When Al(CH3CH(CH2)CH3)3Cl adsorbed on Al-terminated D023-ZrAl3(110) is calculated with rev-vdW-DF2, the smallest bond length between C of the adsorbate and Al of the surface is 2.54 angstrom, the smallest bond length between Cl of the adsorbate and Al of the surface is 2.34 angstrom, the longest intra-adsorbate Al-C bond length is 2.06 angstrom, the maximum C-C bond length within the adsorbate is 1.55 angstrom and the adsorbate Al–Cl bond length is 2.38 angstrom.

When initially adsorbate-free Si(111)-(2×2) with adatoms and rest atoms, bearing 7.8 adsorbed HF per nm² (1.53 nm² slab cell) is calculated with r2SCAN+rVV10 (remark: a rebuilt layer, which a real surface needn't reach; from a provisional projection), the average ICOHP of the intact Si–Si back bonds before surface modification, for a lifted surface Si that binds 3 added F is -5.29 eV and the mean ICOHP of the surviving back bonds to silicon after modification, for a lifted surface silicon atom bonded to 3 of the added fluorine atoms is -6.04 eV.

When the reaction EtCpH* → (EtCp)* + H* on Al-terminated Ni2Al3(10-11) (EtCpH: 1-ethylcyclopentadiene) is calculated with harmonic transition-state theory on r2SCAN+rVV10//rev-vdW-DF2 (remark: the same calculation in rev-vdW-DF2 missed its lab check on barriers), the log10 k$_{fwd}$ (s⁻¹) at 200 °C is 8.1, the log10 k$_{fwd}$ (s⁻¹) at 300 °C is 9.1, the log10 k$_{fwd}$ (s⁻¹) at 400 °C is 9.8, the log10 k$_{b}$ (s⁻¹ per site, unit coverages) at 300 °C is 5.5 and the log10 of the reactive uptake coefficient per gas-surface collision at T = 300 °C is 0.0.

When the recoil ejection of TiH from the surface of clean TiN(100) surface after addition of 11.2 H/nm² (collective outward-normal kick to TiH, 4 Ti-N and 1 Ti-H surface bonds, Ti 2.67 Å below the highest atom, 0.71 nm² cell, 0 K) is calculated with r2SCAN molecular dynamics (remark: not checked against measurements; it passes close to another atom), the threshold recoil energy is 8.63 eV and the threshold recoil energy divided by the unrelaxed removal energy is 1.09.

When the fluorine–hydrogen complex (F$_\text{O}$–H$_\text{i}$) in alpha-quartz GeO$_{2}$ (charge +1, spin 1/2, about C1 symmetry, nucleus: O with 2 Ge at 1.74 to 1.76 Å, 3.24 Å from the atom with the most spin) is calculated with HSE06 (remark: this charge is never the stable one), the ¹⁷O hyperfine coupling (A$_{xx}$ + A$_{yy}$ + A$_{zz}$)/3 is -11.0 MHz, the ¹⁷O dipolar hyperfine coupling T (A∥ = a$_{iso}$ + 2T) is -2.15 MHz, the ¹⁷O nuclear quadrupole coupling e²Qq/h is -7.51 MHz, the electric field gradient asymmetry parameter is 0.53, the spin density integrated over the atom's Voronoi cell is 0.019 electrons and the atomic s spin population ρ$_{s}$ (PAW sphere) is 0.001 electrons.

We ran harmonic transition-state theory on RPBE//rev-vdW-DF2 on the splitting of adsorbed MoO$_{2}$Br$_{2}$ into adsorbed MoOBr$_{2}$ and one O adatom on the Si-terminated (112) face of tetragonal MoSi$_{2}$ precovered with oxygen at an areal density of 12.1 atoms/nm² (slab cell with a surface area of 1.24 nm²) (remark: the layer has a lower arrangement that the search missed; the surface itself rearranges; may include a further rebuilding of the surface; any barrier to entering the layer is left out; only an estimate, as no saddle converged; may be too fast, as any rise to the separated fragments isn't counted) and found that its log10 of the reactive uptake coefficient at 300 °C, excluding site blocking by the layer is -14.4.

When the elementary step CH$_{3}$CH$_{2}$OH* → CH$_{3}$CH$_{2}$O* + H* on C$_{6}$H$_{6}$-covered Mo(110) with 1.7 preadsorbed C$_{6}$H$_{6}$ per nm² (slab cell with a surface area of 1.75 nm²) is calculated with harmonic transition-state theory on rev-vdW-DF2 (remark: this method missed its lab check on clean surfaces' barriers), the log10 k$_{fwd}$ (s⁻¹) at 200 °C is 13.0, the log10 k$_{fwd}$ (s⁻¹) at 300 °C is 13.1, the log10 k$_{fwd}$ (s⁻¹) at 400 °C is 13.1 and the log10 k$_{b}$ (s⁻¹ per site, unit coverages) at 300 °C is -2.3.

We ran r²SCAN on zinc-blende-type AlN alloyed with Ga and Lu at cation fractions of 4.17% and 4.17%, respectively (cell and ions relaxed to zero stress, single Al$_{44}$Ga$_{2}$Lu$_{2}$N$_{48}$ SQS cell) (remark: the same calculation in HSE06 missed its lab check) and found that its computed band gap (counting any defect levels) is 3.82 eV.

When the gas-phase ion-pair formation e⁻ + MnCp(C2H4)(CO)2 → MnCp(CO)2⁻ + C2H4⁺ + e⁻ is calculated with ωB97M-V//ωB97X-D3(BJ) (remark: not checked against measurements; the double hybrid and the other functionals disagree), the thermochemical onset at 0 K is 10.16 eV.

We ran PBEsol on antipolar o-ZrO$_{2}$ (Pbca) (film constrained in plane to the (101) net of the polar phase, biaxially strained by -3%, in its own energetically favored orientation) (remark: not checked against measurements) and found that its minimum pseudocubic lattice parameter is 4.899 angstrom, its intermediate pseudo-cubic cell parameter is 5.054 angstrom and its largest pseudocubic lattice parameter is 5.244 angstrom.

We ran ωB97X-D3(BJ) on the NbF$_{5}$ + SiCl(CH$_{3}$)$_{3}$ → NbClF$_{4}$ + SiF(CH$_{3}$)$_{3}$ TS (ligand exchange, gas phase) (S = 0 pathway) and found that its bond-forming Si···F distance is 1.97 angstrom and its BO_Mayer(Si–F) of the forming bond is 0.41.

We ran RPBE on r2SCAN geometries on the recoil ejection of Ir from the surface of bare Ir(111) (kick 25° from the outward normal at a random open azimuth to the Ir atom, which has 9 Ir-Ir bonds to the surface and is outermost, 0.76 nm² cell at 0 K) (remark: the same calculation in r2SCAN missed its lab check on differences between elements' cohesive energies) and found that its energy required to fully detach neutral Ir without re-optimisation of any atomic positions is 8.05 eV.

When the reaction O-In(acac)2* + H2O → O-In(OH)(acac)* + Hacac (co-reactant's ligand exchange; following O-H* + In(acac)3 → O-In(acac)2* + Hacac; the grafted In is bonded to two O of the surface) on amorphous InGaZnO$_{4}$ with 6.9 OH groups per square nanometer (in-plane supercell area 1.16 nm²) is calculated with RPBE//r2SCAN+rVV10 (remark: r2SCAN+rVV10 missed its lab check on barriers; a higher saddle may lie on the way; one patch of a glass that a learned potential made; the path ends above the lowest product, and the step's own rise may be far lower), the maximum uphill energy along the full pathway through desorption, from any state to any later one is 1.26 eV.

When HCOOH on F-precovered Ru(0001) (11.8 F/nm²) (slab cell with a surface area of 1.02 nm²) is calculated with rev-vdW-DF2, the smallest bond length between O of the adsorbate and Ru of the surface is 2.02 angstrom, the longest intra-adsorbate O-C bond length is 1.29 angstrom, the adsorbate C–H bond length is 1.10 angstrom and the adsorbate O–H bond length is 1.02 angstrom.

When F on O's site next to Li on Ga's site in beta-Ga2O3 (C2/m) (charge +1, spin 1, on the Ga site with 4 O at a mean 1.84 Å and the O site with 3 Ga at a mean 1.91 Å, about Cs symmetry, nucleus: Ga with 4 O at 1.83 to 1.86 Å, 3.31 Å from the atom with the most spin, mean of 2 alike) is calculated with PBEsol on HSE06 geometries (remark: the isotropic part lacks core polarization), the Fermi contact term for ⁶⁹Ga is -11.6 MHz and the axial hyperfine coupling constant b of ⁶⁹Ga (with A∥ = a + 2b) is 0.36 MHz.

We ran LAK on r2SCAN geometries on a Zn atom (bonded to 4 O; 3.94 Å from the defect) at an O vacancy holding two H (charge 0; as two H on metals; the missing O was bonded to 4 Zn; nearest metals Zn at 1.7 Å, Zn at 2.0 Å, Zn at 2.1 Å, Zn at 2.6 Å and In at 3.1 Å) in a-InZnO (In:Zn = 1:5) (remark: such values missed their lab check; a learned potential made the glass) and found that its QCC C_Q for Zn-67 is -16.5 MHz.